Calculated properties

- amorphous InGaZnO4 (cooled at 270 K/ps), Zn atom (bonded to 3 O; to 4 O without the defect; 1.87 Å from the defect) at an O vacancy (charge 0; the missing O was bonded to 1 Ga and 2 Zn; nearest metals Ga at 1.5 Å, Zn at 1.7 Å, Zn at 1.9 Å, Ga at 2.7 Å and Ga at 2.7 Å): DFT (r2SCAN) (remark: not checked against measurements; a learned potential made the glass; includes a lasting rearrangement of the glass; with the core hole its sign may differ) initial-state Zn 1s core-level binding energy shift relative to the Zn average in the defect-free film 0.94 eV, initial-state Zn 1s core-level binding energy shift relative to the same atom in the defect-free structure 1.03 eV
- a free-standing (100) film of 6 cation layers cut from brookite (Pbca) TiO2, indexed on a 9.2 × 5.4 × 5.1 Å cell, with 1 NH3 taken up on each face per 28 Å² cell: one-shot HSE06 on r2SCAN+rVV10 orbitals and geometries (remark: not checked against measurements; sensitive to the arrangement of H; the k-mesh can miss a band edge) mean IE of the two faces 6.88 eV
- amorphous In-Ga-Zn oxide (In:Ga:Zn = 3:1:2), In atom (bonded to 5 O and 1 H; to 5 O without the defect; 1.92 Å from the defect) at interstitial H (charge -1; as H on metal; nearest metals Zn at 1.7 Å, In at 1.9 Å, Ga at 2.4 Å, Zn at 3.2 Å and In at 3.3 Å): LAK on r2SCAN geometries (remark: such values missed their lab check, which had only other elements; a learned potential made the glass; usually not the lowest form at this charge) QCC C_Q for In-115 119 MHz
- 2H-WS2 (P63/mmc) with Br on 1.56% of the S sites (5.7×10²⁰ cm⁻³), bulk layered crystal, periodic array of neutral dopants, at the undoped r2SCAN+rVV10 lattice, no spin-orbit coupling: LAK on r2SCAN+rVV10 geometries (remark: not checked against measurements; its carriers are neither clearly free nor bound) net magnetic moment per dopant 0.86 μB, local magnetic moment of Br 0.04 μB, magnetic moment μ_NN on the neighbors of Br 0.58 μB
- surface reaction cyclo[C(CHCH2)CHCHCHCHCH](ads) → cyclo[C(CHCH)CHCHCHCHCH](ads) + H(ads) on Ru(0001): harmonic transition-state theory on optB88-vdW//rev-vdW-DF2 (remark: the same calculation in rev-vdW-DF2 missed its lab check on barriers) log10 k_f(200 °C) in s⁻¹ 8.1, log10 k_f(300 °C) in s⁻¹ 8.9, log10 k_f(400 °C) in s⁻¹ 9.5, 300 °C reverse rate constant per site at unit coverages, log10(k/s⁻¹) 6.7, log10 of the fraction of gas-phase collisions with the surface that lead to reaction at 300 °C 0.0
- CoSi2 [Fm-3m], Ag-for-Si substitution, element-rich limits at μ_i = μ_i(pure element) or where a vacancy formation energy reaches zero, other compounds neglected: optB86b-vdW on r2SCAN geometries (remark: not checked against measurements) dissolution energy of Ag from bulk Ag (Co-rich) 1.80 eV, dissolution energy of Ag from bulk Ag (Si-rich) 2.47 eV
- wurtzite Al0.75Sc0.25N with Ca on 2.08% of the cation sites and Zr on 2.08% of the cation sites, stress-free, one quasi-random Al34Sc12ZrCaN48 cell, lowest unconstrained path found for polarization reversal in 48 formula units: HSE06 on r2SCAN+rVV10 geometries theoretical VBM–CBM gap (at the transition state) 4.01 eV
- wurtzite-type Al0.75Sc0.25N with yttrium substituted on 16.7% of the cation sites, (0001) layer under equibiaxial strain of -2%, one Al28Sc12Y8N48 special quasi-random cell, domain-wall-free polarity inversion through the h-BN-like layered structure: DFT-LDA (remark: not checked against measurements) ferroelectric switching energy barrier 298.8 meV per formula unit, E_reversed − E_initial (dopants fixed in place) -2.7 meV per formula unit
- InGaZnO4:Sb (R3m, 11.1% substitution on the Zn site, [Sb] = 1.4×10²¹ cm⁻³), Ga and Zn on separate crystal planes, periodically arranged neutral dopants, cell fixed to the undoped r2SCAN one, spin-orbit interaction omitted: TASK on r2SCAN geometries (remark: not checked against measurements) shift of the valence band maximum on doping, referenced to the host atomic cores -0.165 eV, VBM spectral weight 78 %, fraction of the valence band edge state on antimony 0.3 %, CBM energy of the doped crystal relative to the pristine CBM, after alignment at the host cores 0.349 eV, Bloch spectral weight of the CB edge 70 %, projection of the CBM state onto Sb 8.6 %
- gas-phase reaction Ru(C6H6) + C6H5OH → RuH(OC6H5)(C6H6), second reactant: a molecular model of a phenolic hydroxyl; surface modeled: an oxidised carbon mask, or a resist: r2SCAN-D4//ωB97X-D3(BJ) (ωB97X-V for some structures) (remark: not checked against measurements) ΔH of reaction at 298 K -205.6 kJ/mol
- 5-layer-thick WSe2 nanosheet stacked as AbA BcB CaC AbA BcB, stacking listed bottom to top, anions in uppercase: rev-vdW-DF2 with spin-orbit coupling (remark: not checked against measurements) CB edge position (0.56 of the way from the zone centre to K) vs. top vacuum level -4.248 eV, fraction of the CBM probability density in layer 1 from the bottom 28 %, fraction of the CBM probability density in layer 2 from the bottom 39 %, fraction of the CBM probability density in layer 3 from the bottom 24 %, fraction of the CBM probability density in layer 4 from the bottom 8 %, fraction of the CBM probability density in layer 5 from the bottom 2 %
- gaseous Zr(OiPr)2, name: diisopropoxozirconium: B2GP-PLYP-D3(BJ)//ωB97X-D3(BJ) (remark: not checked against measurements; a ground state's spin is unsure) vertical IE 5.66 eV, ionization energy (adiabatic) 5.44 eV, adiabatic electron affinity (AEA) 0.65 eV